Task: estimate the r2SCAN + dilute-defect thermodynamics result for Zr vacancy in Zr4Al3 (space group P6/mmm) (the 2e Zr site) (remark: not checked against measurements).
Answer: effective energy of formation of the defect at low temperature, stoichiometric crystal 2.35 eV

Q: What does PBEsol + dilute-defect thermodynamics give for the Al_{Zr} defect in Al3Zr (space group #221) (remark: not checked against measurements)?
A: The effective energy of formation of the defect at low temperature, stoichiometric crystal is 1.45 eV.

Q: What does RPBE + dilute-defect thermodynamics give for Al on Cu's site in CuAl (space group C2/m) (the 4i Cu site whose nearest neighbor is Al at 2.49 Å, cell with β = 125°) (remark: not checked against measurements)?
A: The effective energy of formation of the defect at low temperature, stoichiometric crystal is 0.50 eV.

Q: What does r2SCAN + dilute-defect thermodynamics give for the Va_{Al} defect in RhAl (space group #221) (remark: not checked against measurements)?
A: The effective energy of formation of the defect at low temperature, stoichiometric crystal is 0.82 eV.

Q: What does RPBE + dilute-defect thermodynamics give for the Va_{Al} defect in Al3V (space group #139) (Al 2b site, D0_22 structure) (remark: not checked against measurements)?
A: The effective energy of formation of the defect at low temperature, stoichiometric crystal is 1.52 eV.

Task: estimate the r2SCAN + dilute-defect thermodynamics result for Al vacancy in Al3Ni (space group Pnma) (the 4c Al site) (remark: not checked against measurements).
Answer: effective energy of formation of the defect at low temperature, stoichiometric crystal 1.50 eV

Task: estimate the RPBE + dilute-defect thermodynamics result for the Va_{Li} defect in Al3Li (space group #221) (remark: not checked against measurements; defects are too plentiful for the dilute model).
Answer: effective energy of formation of the defect at low temperature, stoichiometric crystal 0.56 eV

Q: What does r2SCAN + dilute-defect thermodynamics give for Al vacancy in Al6Re (space group Cmcm) (the 8e Al site) (remark: not checked against measurements)?
A: The effective energy of formation of the defect at low temperature, stoichiometric crystal is 2.11 eV.

Task: estimate the PBEsol + dilute-defect thermodynamics result for Si vacancy in CaSi2 (space group R-3m) (the 6c Si site whose nearest neighbor is Si at 2.43 Å) (remark: not checked against measurements).
Answer: effective energy of formation of the defect at low temperature, stoichiometric crystal 2.78 eV

Task: estimate the RPBE + dilute-defect thermodynamics result for Mo vacancy in Mo3Al (space group Pm-3n) (remark: not checked against measurements).
Answer: effective energy of formation of the defect at low temperature, stoichiometric crystal 3.02 eV

Q: What does PBEsol + dilute-defect thermodynamics give for Cu vacancy in Cu3Al (space group Pmmn) (the 2b Cu site, with the a axis shorter than b) (remark: not checked against measurements)?
A: The effective energy of formation of the defect at low temperature, stoichiometric crystal is 1.03 eV.

Q: What does r2SCAN + dilute-defect thermodynamics give for the Va_{Al} defect in Al2Y (space group #227) (remark: not checked against measurements)?
A: The effective energy of formation of the defect at low temperature, stoichiometric crystal is 1.76 eV.